Simulation summary

Task: estimate the HSE06 (partly with r²SCAN force constants) + T-matrix and Boltzmann transport result for P$_{Al}$ in corundum (aluminum oxide) ([defect] = 1×10²⁰ cm⁻³, q = +2, ignoring scattering from mobile carriers) (remark: the same calculation in r2SCAN missed its lab check on dopants that give free carriers; the defect's scattering is probably a little low).
Answer: lattice thermal conductivity at 300 K (perpendicular to c) 32.7 W/(m K) and lattice thermal conductivity at 300 K (along c) 34.4 W/(m K)

Task: estimate the PBEsol (partly with r²SCAN force constants) + T-matrix and Boltzmann transport result for Mg$_{i}$ in cubic carbon (Fd$\bar{3}$m) ([defect] = 1×10²⁰ cm⁻³, q = +2, ignoring scattering from mobile carriers) (remark: the same calculation in r2SCAN missed its lab check on dopants that give free carriers; from a small supercell, whose images affect the defect strongly).
Answer: lattice thermal conductivity at 300 K (with only the defect's force-constant change, as if it had no mass) 666 W/(m K)

Q: What does PBEsol (partly with r²SCAN force constants) + T-matrix and Boltzmann transport give for Be$_{Si}$ in β-silicon carbide ([defect] = 1×10²⁰ cm⁻³, q = -2, ignoring scattering from mobile carriers) (remark: the same calculation in r2SCAN missed its lab check on dopants that give free carriers; the defect's scattering is probably a little low; the change in the bonds probably reaches beyond the atoms calculated)?
A: The lattice thermal conductivity at 300 K (free paths limited by boundaries to 20 nm) is 33.1 W/(m K), the lattice thermal conductivity at 300 K (free paths limited by boundaries to 100 nm) is 87.9 W/(m K) and the lattice thermal conductivity at 300 K (free paths limited by boundaries to 1000 nm) is 199 W/(m K).

Task: estimate the r²SCAN + T-matrix and Boltzmann transport result for C on P's site in zinc-blende AlP (F-43m) (charge -1, no free-carrier scattering, 1e20 defects/cm³) (remark: this method missed its lab check on dopants that give free carriers; the defect's scattering is probably a little low).
Answer: lattice thermal conductivity at 300 K (with only the defect's force-constant change) 76.6 W/(m K)

Q: What does PBEsol (partly with r²SCAN force constants) + T-matrix and Boltzmann transport give for Si$_{P}$ in cubic gallium(III) phosphide (q = -1, without phonon-carrier scattering) (remark: the same calculation in r2SCAN missed its lab check on dopants that give free carriers; the defect's scattering is probably a little low)?
A: The lattice thermal conductivity at 300 K (1e17 defects/cm³) is 96.9 W/(m K), the lattice thermal conductivity at 300 K (1e18 defects/cm³) is 96.7 W/(m K), the lattice thermal conductivity at 300 K (1e19 defects/cm³) is 94.5 W/(m K), the lattice thermal conductivity at 300 K (1e20 defects/cm³) is 80.0 W/(m K) and the lattice thermal conductivity at 300 K (1e21 defects/cm³) is 45.5 W/(m K).

Q: What does PBEsol (partly with r²SCAN force constants) + T-matrix and Boltzmann transport give for Sb$_{Ga}$ in alpha-gallium(III) oxide (R$\bar{3}$c) (neutral defects at 1e20 cm⁻³) (remark: the same calculation in r2SCAN missed its lab check)?
A: The lattice thermal conductivity at 300 K (perpendicular to c) is 13.0 W/(m K) and the lattice thermal conductivity at 300 K (along c) is 13.1 W/(m K).

Q: What does HSE06 (partly with r²SCAN force constants) + T-matrix and Boltzmann transport give for a vacancy on O's site in ZnInGaO4 (R3m) (ordered model, (1 Zn + 3 In)-coordinated O site, neutral, averaged over directions) (remark: the same calculation in r2SCAN missed its lab check; the real, disordered material conducts heat much less well; a lower structure may have been missed; this charge state may not be the stable one)?
A: The lattice thermal conductivity at 300 K (1e17 defects/cm³) is 25.4 W/(m K), the lattice thermal conductivity at 300 K (1e18 defects/cm³) is 25.1 W/(m K), the lattice thermal conductivity at 300 K (1e19 defects/cm³) is 23.4 W/(m K), the lattice thermal conductivity at 300 K (1e20 defects/cm³) is 17.7 W/(m K) and the lattice thermal conductivity at 300 K (1e21 defects/cm³) is 9.33 W/(m K).

Q: What does HSE06 (partly with r²SCAN force constants) + T-matrix and Boltzmann transport give for B$_{i}$ in wurtzite gallium(III) nitride ([defect] = 1×10²⁰ cm⁻³, q = +3, ignoring scattering from mobile carriers) (remark: the same calculation in r2SCAN missed its lab check on dopants that give free carriers; the defect's scattering is probably a little low; from a small supercell, whose images affect the defect strongly)?
A: The lattice thermal conductivity at 300 K (perpendicular to c) is 68.3 W/(m K) and the lattice thermal conductivity at 300 K (along c) is 70.5 W/(m K).

Q: What does HSE06 (partly with r²SCAN force constants) + T-matrix and Boltzmann transport give for C$_{Ga}$ in zinc-blende gallium(III) arsenide ([defect] = 1×10²⁰ cm⁻³, q = -1, ignoring scattering from mobile carriers) (remark: the same calculation in r2SCAN missed its lab check on dopants that give free carriers; the defect's scattering is probably a little low; from a small supercell, whose images affect the defect strongly; the force constants are rough)?
A: The lattice thermal conductivity at 300 K (with only the defect's force-constant change) is 24.6 W/(m K).

Task: estimate the HSE06 (partly with r²SCAN force constants) + T-matrix and Boltzmann transport result for B$_{i}$ in diamond cubic silicon (q = +1, without phonon-carrier scattering) (remark: the same calculation in r2SCAN missed its lab check on dopants that give free carriers; from a small supercell, whose images affect the defect strongly).
Answer: lattice thermal conductivity at 300 K (1e17 defects/cm³) 174 W/(m K), lattice thermal conductivity at 300 K (1e18 defects/cm³) 172 W/(m K), lattice thermal conductivity at 300 K (1e19 defects/cm³) 162 W/(m K), lattice thermal conductivity at 300 K (1e20 defects/cm³) 120 W/(m K) and lattice thermal conductivity at 300 K (1e21 defects/cm³) 68.8 W/(m K)

Q: What does PBEsol (partly with r²SCAN force constants) + T-matrix and Boltzmann transport give for C$_{Al}$ in wurtzite aluminum nitride (1×10²⁰ cm⁻³ neutral defects, each with 1 unpaired electron and carbon relaxed off-center) (remark: the same calculation in r2SCAN missed its lab check; leaves out scattering by the defect's spin or reorientation)?
A: The lattice thermal conductivity at 300 K (perpendicular to c) is 179 W/(m K) and the lattice thermal conductivity at 300 K (along c) is 168 W/(m K).

Task: estimate the HSE06 (partly with r²SCAN force constants) + T-matrix and Boltzmann transport result for Y$_{Zn}$ in zincite (zinc(II) oxide) (+1 charge state, 1 × 10²⁰ defects per cm³, excluding scattering by free carriers, isotropic average) (remark: the same calculation in r2SCAN missed its lab check on dopants that give free carriers).
Answer: lattice thermal conductivity at 300 K (with only the defect's mass change) 51.8 W/(m K)